First-principles data

V$_{4}$Nb$_{2}$N$_{3}$ [C2] by hybrid DFT (HSE06) => formation enthalpy -1.01 eV per atom
GaRu$_{2}$Ti$_{3}$ [P4/mmm], on the lattice of Ti3Fe2Ga by hybrid DFT (HSE06) => average DOS within approximately ±0.2 eV of the Fermi level 0.256 states/eV per atom